DFT results

| Compound | Symmetry | System | Theory | Calculated maximum gap around the Fermi energy [eV] | Calculated E_LUMO − E_HOMO [eV] |
|---|---|---|---|---|---|
| monoclinic Pb2TeO5 | C2/c | neutral O-site vacancy (V_O) (site 2 of 3), simulation box of 32 atoms | HSE06@PBE | 3.113 | 3.113 |